DFT results

Calculations on an ordered monolayer of the alcohol C12H26O (R-OH → RO* + H*, R = dodecyl, H* on a surface anion) on clean monoclinic HfO$_2$($\bar{1}$11) with rev-vdW-DF2 (remark: this kind of calculation missed its lab check; at one density or more, protons moved, so the layer isn't quite the equation's product) yield a packing density with the lower energy per molecule (2.29 vs. 4.58) of 2.29 molecules/nm².
With rev-vdW-DF2, we obtain for an ordered monolayer of the thiol C12H23F3S (R-SH → RS* + ½ H2, R = 12,12,12-trifluorododecyl) on Cu(111) (clean surface) (remark: this kind of calculation missed its lab check; without the metal adatoms that real thiolates bind) an optimal packing density among 3.04, 3.64 and 4.55 (lowest energy per molecule) of 3.04 molecules/nm².